First-principles data

- hafnium oxide (HfO2), recoiling Hf atom, monoclinic baddeleyite, a < b < c, β = 99°, 7-fold coordinated by O, 192-atom cell at 0 K, recoil about 3° off [010] and 38° from the nearest bond direction, path passing 1.3 Å from the O atom 1.6 Å ahead, single trajectory at 42.8 eV recoil energy: r²SCAN molecular dynamics kinetic energy of the primary knock-on atom at 9.58 fs 37.18 eV, kinetic energy of the primary knock-on atom at 12.96 fs 33.69 eV, kinetic energy of the primary knock-on atom at 18.29 fs 29.56 eV, kinetic energy of the primary knock-on atom at 28.03 fs 26.01 eV, kinetic energy of the primary knock-on atom at 40.68 fs 22.38 eV, kinetic energy of the primary knock-on atom at 62.06 fs 7.44 eV
- InGaAs2, recoiling As atom, CuAu-ordered zinc blende structure, bonded to 2 Ga and 2 In, 144-atom cell at 0 K, kicked along [-1 0.89 0.53], 12° from pointing at a bonded neighbour, on a line that passes 0.5 Å from the Ga atom 2.4 Å ahead, one trajectory after a recoil of 10.9 eV: r²SCAN molecular dynamics kinetic energy of the primary knock-on atom at 60.41 fs 0.96 eV, kinetic energy of the primary knock-on atom at 92.69 fs 0.14 eV, kinetic energy of the primary knock-on atom at 140.48 fs 0.94 eV, kinetic energy of the primary knock-on atom at 199.79 fs 0.02 eV, kinetic energy of the primary knock-on atom at 304.79 fs 0.40 eV, kinetic energy of the primary knock-on atom at 454.79 fs 0.06 eV